With optB88-vdW//r2SCAN+rVV10, we obtain for the reaction Ru(tmm)(CO)3 → Ru(tmm)(CO)2* + CO* (Ru(tmm)(CO)3 = tricarbonyl(trimethylenemethane)ruthenium) at a full inhibitor layer of pentanenitrile (bound by BuCN → C5H8N* + ½ H2; 2.8 per nm²) on pristine TiN(100) (supercell area of 1.78 nm²) (remark: not checked against measurements; from a constrained structure, not a true saddle; its electronic state is in doubt) a surface reaction barrier starting from the adsorbed state of 1.42 eV.